one Cl atom on free-standing graphene with a single C vacancy whose 3 rim atoms are replaced by N | r2SCAN+rVV10 (remark: bonds of the sheet break open; the atom probably desorbs more easily than it passes) | ZPE correction to the sheet-crossing activation energy from the adsorbed state: 0.02 eV
one Br atom on free-standing graphene with a divacancy whose 4 rim atoms are replaced by N and O in turn | r2SCAN+rVV10 (remark: bonds of the sheet break open; the atom probably desorbs more easily than it passes) | ZPE correction to the sheet-crossing activation energy from the adsorbed state: 0.02 eV
one C atom on free-standing graphene with a divacancy rebuilt as three pentagons and three heptagons | r2SCAN+rVV10 (remark: bonds of the sheet break open; may not be converged; only between two bound sites, not for getting free; leaving the opening costs more; changing places with one of the sheet's atoms may be far easier) | ZPE correction to the sheet-crossing activation energy from the adsorbed state: -0.01 eV
one Cl atom on free-standing monolayer 1H-WSe2 with two Se vacancies, one in each face and as close as they can be | r2SCAN+rVV10 (remark: bonds of the sheet break open) | ZPE correction to the sheet-crossing activation energy from the adsorbed state: 0.00 eV